Calculated properties

The Mn interstitial (Mn_i) in ordered Ga0.875Al0.125As (F-43m) (alloy with an ordered atomic arrangement) was studied in r²SCAN, where its Bader charge of the Mn atom (defect charge +2) equals 0.92 e and its Bader charge of the Mn atom (defect charge +1) equals 0.78 e.